r2SCAN+rVV10 predicts that the ligand transfer O* + COCl2 → O-COCl* + Cl*, which hands Cl to a top Ga atom (originally bonded to 3 O) on clean β-Ga2O3(010) surface (periodic surface cell, 1.37 nm² in area) (remark: the surface is metastable, as it has a lower form) has an interatomic Cl-Ga distance in the activated complex (bond made by the reaction) of 2.47 angstrom, an interatomic C-O distance in the activated complex (bond made by the reaction) of 2.02 angstrom, a r(C-Cl) at the TS, bond broken of 1.85 angstrom and a lower bound on the imaginary frequency of the transition state of 196 cm⁻¹.